Computed values

When HfZrSnTe6 in P3m1 is calculated with HSE12+SOC, the calculated energy gap is 0.00 eV. We ran r2SCAN+SOC on Ga$_{3}$AlPAs$_{3}$ in P3m1, #156 and found that its formation energy from the elements is -0.50 eV per atom. We ran GW (G0W0 from HSE06) on KGaPH in P3m1 and found that its calculated direct band gap is 3.431 eV. When Ag2FePbS4 in Fmm2 is calculated with TM, the magnetic moment is 0.00 μB/atom. When CaRuRhP$_{2}$ (calcium ruthenium rhodium phosphide) in I-4m2, #119 is calculated with r2SCAN, the basal-plane ρ$_{e}$-ph at 300 K is 35.74 μΩ·cm, the e-ph resistivity at 300 K (I ∥ c) is 23.34 μΩ·cm, the electron-phonon coupling constant λ is 0.430 and the electron MFP at 300 K is 6.741 nm. When BaBiAsB$_{2}$O$_{7}$ in R3, #146 is calculated with PBEsol, the electron band mass is 0.70 m0. When Hf2TiS3 in P-62c is calculated with PBEsol, the Voigt–Reuss–Hill shear modulus is 102.5 GPa, the Hill Young's modulus E$_{H}$ is 253.3 GPa, the ω$_{max}$(Γ) of the simulation cell is 381.9 cm^-1, the ΔH$_{mix}$ relative to TiS (P-6m2) and HfS (P-6m2) is 17.90 meV/atom, the Voigt-Reuss-Hill Poisson ratio ν$_{VRH}$ is 0.236 and the longitudinal wave velocity of the polycrystalline aggregate is 5.843 km/s. We ran PET-MAD-S 1.6 (machine-learned potential) on GaAl$_{5}$ intermetallic in P-3m1, #164 and found that its volume per atom is 16.1 Å³ per atom. When Rh5Cu in P4/mmm (at 12 GPa) is calculated with r2SCAN, the volume per atom is 12.8 Å³ per atom. When BaTeI in Immm, #71 is calculated with r2SCAN, the low-frequency dielectric constant is 7.5. When CuHg$_{2}$AlS$_{4}$ (copper mercury aluminum sulfide) in I-42m, #121 is calculated with OFR2, the electron band mass is 0.08 m0. We ran LAK on Al$_{4}$P$_{3}$N in P-43m, #215 (remark: doubtful) and found that its electron band mass is 0.30 m0. We ran MS-PBEl on BeHg$_{2}$ZnS$_{4}$ (beryllium mercury zinc sulfide) in P3m1, #156 and found that its electron band mass is 0.13 m0. We ran SevenNet-l3i5 (machine-learned potential) on Rb2AuCl in R-3m and found that its B$_{0}$ is 13 GPa. When ScAl3GeO8 in Cm is calculated with r2SCAN, the low-frequency dielectric constant is 9.6. We ran HSE06+D3(BJ) on laitakarite (Bi$_{4}$Se$_{2}$S) (at 1.5 GPa) and found that its volume per atom is 27.2 Å³ per atom. When TiNiIrAl intermetallic in F-43m, #216 (at 8 GPa) is calculated with BEEF-vdW, the volume per atom is 13.3 Å³ per atom. When Cd$_{3}$SSe$_{2}$ in P3m1, #156 is calculated with HSE06, the calculated energy gap is 1.62 eV. We ran r2SCAN on B20 RuGe (biaxially strained by +0.75% in the (111) plane) and found that its energy difference ΔE with respect to the unstrained lattice is 1.963 meV/atom and its mean in-plane stress (negative in compression) is 2.872 GPa. When Sr4BaS5 in I4/mmm is calculated with PBEsol, the orientationally averaged effective hole mass (harmonic average) is 0.515 m0, the Voigt–Reuss–Hill shear modulus is 32.00 GPa, the Hill Young's modulus E$_{H}$ is 79.50 GPa, the C$_{11}$ is 91.43 GPa and the C$_{12}$ is 44.31 GPa. We ran PBEsol+SOC on Ce$_{3}$Ni$_{2}$O$_{6}$ (cerium nickel oxide) in I4/mmm, #139 and found that its calculated energy gap is 0.00 eV. When BaCuSn$_{3}$ intermetallic in I4mm, #107 is calculated with SOGGA11, the volume per atom is 28.5 Å³ per atom. We ran HSE06 on CaTiCu$_{2}$Ge (calcium titanium copper germanide) in I-4m2, #119 (lattice parameters set to CaTiIr$_{2}$Ge values) and found that its N(E) within ~0.2 eV of E$_{F}$ is 0.334 states/eV per atom. We ran HSE06 on Zr4CN in Cmmm (remark: without LO-TO splitting) and found that its maximum zone-center phonon frequency (no LO-TO splitting) is 614 cm^-1. We ran rVV10 on TlCuS (thallium copper sulfide) in P4/nmm, #129 and found that its lowest q = 0 optical phonon frequency ν$_{opt}$ (minus sign if imaginary) is 31.11 cm^-1. When CSi$_{2}$ in I4$_{1}$/amd, #141 is calculated with WC, the N(E) within ~0.2 eV of E$_{F}$ is 0.203 states/eV per atom. When KLiNb$_{2}$O$_{6}$ (potassium lithium niobium oxide) in R3, #146 is calculated with MACE-MPA-0+D3(BJ) (machine-learned potential), the formation energy from the elements is -2.61 eV per atom. When CuNbO$_{3}$ (copper niobium oxide) in C2/m, #12 is calculated with r2SCAN+D3(BJ)-ATM (remark: doubtful), the low-frequency dielectric constant is 18.6. We ran Stillinger-Weber (force field) on Cd$_{4}$Zn$_{3}$S$_{6}$Se in R3m, #160 (biaxially strained by +1% in the (0001) plane) (remark: without LO-TO splitting) and found that its maximum zone-center phonon frequency (no LO-TO splitting) is 443 cm^-1. When HfSn4S6Se4 in P3m1 is calculated with PET-OMat-S+D3(BJ) (machine-learned potential), the volume per atom is 23.5 Å³ per atom. When Ba$_{2}$AgCu intermetallic in R3m, #160 is calculated with PBEsol+D3(BJ), the N(E) within ~0.2 eV of E$_{F}$ is 0.685 states/eV per atom and the Fermi velocity averaged over the Fermi surface is 3.635 10⁵ m/s. When Sr$_{4}$S$_{3}$Se in Pm-3m, #221 is calculated with PBEsol, the volume per atom is 27.4 Å³ per atom.